monoclinic HfO2 (P21/c), Si on Hf's site next to interstitial Cu, charge 0, spin 1/2, about C1 symmetry by PBEsol on HSE06 geometries → net spin on all the Cu atoms 0.34 electrons, net spin on all the Hf atoms 0.05 electrons, net spin on all the O atoms 0.34 electrons, net spin on all the Si atoms 0.27 electrons
wurtzite ZnO, pair made of a sodium dopant on a zinc site and a copper dopant on a zinc site (Na_Zn–Cu_Zn), charge 0, spin 1, about Cs symmetry by PBEsol on HSE06 geometries → net spin on all the Cu atoms 0.79 electrons, net spin on all the Na atoms 0.00 electrons, net spin on all the O atoms 1.06 electrons, net spin on all the Zn atoms 0.15 electrons
diamond cubic Si (Fd-3m, No. 227), pair made of the copper interstitial and substitutional germanium (Cu_i–Ge_Si), charge 0, spin 1/2, about C2v symmetry by HSE06 (remark: probably depends on the cell's size) → net spin on all the Cu atoms 0.10 electrons, net spin on all the Ge atoms 0.01 electrons, net spin on all the Si atoms 0.89 electrons
HfSiO4 (I41/amd), Cu on Hf's site, charge +1, spin 2, about C1 symmetry by DD-PBE0 on HSE06 geometries (remark: a lower, rearranged state exists) → net spin on all the Cu atoms 1.08 electrons, net spin on all the Hf atoms -0.02 electrons, net spin on all the O atoms 2.95 electrons, net spin on all the Si atoms -0.02 electrons